Computed values

At the r2SCAN meta-GGA level, Co2 Hf2 Ni5 (space group C2/m) shows a B_0 of 197 GPa.